Simulation summary

LDA run on Ta₂ZrWC₂ (P3m1, No. 156) finished: electronic density of states near the Fermi level (within about 0.2 eV) = 0.296 states/eV per atom
OFR2 run on Sc₃Sb₂S (P3̄m1, No. 164) finished: electronic density of states near the Fermi level (within about 0.2 eV) = 0.336 states/eV per atom
vdW-DF-cx run on LaAu₂ZnGa (I4̄m2, No. 119), in the SrAu₂ZnGa lattice finished: electronic density of states near the Fermi level (within about 0.2 eV) = 0.628 states/eV per atom
r²SCAN-L run on SrNi2Si2N (I4/mmm), +3% uniaxial strain along [100], other dimensions held finished: electronic density of states near the Fermi level (within about 0.2 eV) = 0.349 states/eV per atom, E_strained − E_unstrained = 6.665 meV per atom, stress along the uniaxial loading direction (positive for tension) = 5.109 GPa
MS2 run on NbPdGe (P63mc), on the lattice of HfPdGe finished: electronic density of states near the Fermi level (within about 0.2 eV) = 0.831 states/eV per atom
HSE06 run on ZrCu4Al (F-43m) finished: electronic density of states near the Fermi level (within about 0.2 eV) = 0.438 states/eV per atom
TM run on PbGe (P6₃mc, No. 186), in the SnGe lattice finished: electronic density of states near the Fermi level (within about 0.2 eV) = 0.095 states/eV per atom
LDA run on Pt₃Au₂Cu (P3̄m1, No. 164), -1% uniaxial strain parallel to [11̄00] finished: electronic density of states near the Fermi level (within about 0.2 eV) = 0.548 states/eV per atom